{"formula": "trigonal PdNi₃Au₃In₃", "sg": "No. 156", "xc": "GGA-PBEsol", "DOS near EF (about ±0.2 eV) [states/eV per atom]": 0.513}